First-principles data

MgHfI3Cl3 (R3) was studied in r2SCAN+rVV10, where its net magnetic moment equals 0.0 μB per atom.
2H-BaMnO3 (P63/mmc) was studied in HSE06, where its calculated band gap equals 3.9 eV.
Within r2SCAN+U, nickel(II) dichromate (NiCr2O7) (C2/c) is found to have a largest atomic moment of 1.68 μB, a magnetisation of 0.00 T and a lead of parallel spins over the best other order of -6 meV per magnetic atom.
ScZrFeAl3 (R3m) was studied in r²SCAN, where its net magnetic moment equals 0.2 μB per atom.